Computed values

Compound & Symmetry & Method & Remark & Enthalpy of mixing ΔH$_{mix}$ from the I4/mmm end members Ca$_{4}$Bi$_{2}$O and Ca$_{4}$As$_{2}$O [meV/atom] \\
\hline
BiCa$_{8}$As$_{3}$O$_{2}$ & Amm2 & HSE06 hybrid DFT & doubtful: it includes the strain energy of another functional's geometry & 10.98 \\